First-principles data

Within HSE12s, VMo5N3 (space group P3m1) is found to have a computed band-gap energy of 0.0 eV. Within HSE06+D3(BJ), C8H12N4 (space group P-1, triclinic) (at 0.5 GPa) is found to have a computed smallest valence-to-conduction band gap at the same k-point of 4.909 eV. TaNbCo3Ni3 intermetallic (space group Amm2, orthorhombic) was studied in PET-OMat-S (machine-learned potential), where its heat of formation equals -0.3 eV atom⁻¹. Ba2ScTaO6 (space group P4/mmm) (-1.5% uniaxial strain along [001]) was studied in PET-OMat-S (machine-learned potential), where its volume equals 14 Å3/atom. A nanosheet of NpSO5 (biaxial in-plane strain ε = +3.6%) was studied in HISS, where its ionization potential (IP) equals 9.0 eV. Within optB88-vdW, V2Cu intermetallic (space group Fmmm, orthorhombic) (+2.4% biaxial strain in (001), no Poisson relaxation) is found to have a ⟨vF⟩ of 3.230 10⁵ m/s. Within HSE12s, cesium copper bromide (CsCuBr2) (space group P4/nmm, tetragonal) is found to have a CBM effective mass of 0.28 m₀. Nb11W intermetallic (space group Immm, orthorhombic) (uniaxial strain ε = -0.75% along [010]) was studied in PET-MAD-S 1.6 (machine-learned potential), where its volume equals 18 Å3/atom. Within r2SCAN meta-GGA, NbRu5Al4 intermetallic (space group P4/mmm, tetragonal) (at 3 GPa) is found to have a computed band-gap energy of 0.0 eV. CdZn5Se4Te2 (space group P31m, trigonal) ((0001)-plane biaxial strain: -0.8%) was studied in GLLB-SC, where its hole eff. mass (directional harmonic avg.) equals 0.279 m₀. PbH3BCl5NSi (space group P21/m) was studied in HSE06+D3(BJ), where its CBM effective mass equals 0.86 m₀. Within HSE03, FeCo9Pt2 (space group P3m1) (remark: doubtful: the cell isn't fully relaxed) is found to have a volume of 13 Å3/atom.